Calculated properties

Nb3Sb2 (R-3m)
functional: r2SCAN meta-GGA
density: 8.103 g/cm³
mean distance to the nearest neighbour: 2.874 Å
lattice constant a: 5.850 Å
lattice constant c: 21.67 Å
mean distance from the Nb site to its 11 nearest neighbours: 2.943 Å